First-principles data

r²SCAN run on amorphous InGaZnO4 of low density (4.75 g/cm³), O atom (bonded to 2 In and 1 Ga; 2.80 Å from the defect) at an O vacancy (charge 0; the missing O was bonded to 2 In and 1 Zn; nearest metals Zn at 1.6 Å, In at 1.9 Å, In at 2.5 Å, Ga at 3.0 Å and Ga at 3.5 Å) (remark: not checked against measurements; a learned potential made the glass; with the core hole its sign may differ) finished: initial-state O 1s core-level binding energy shift relative to the O average in the defect-free film = 0.39 eV, change in the atom's initial-state O 1s binding energy on introducing the defect = -0.21 eV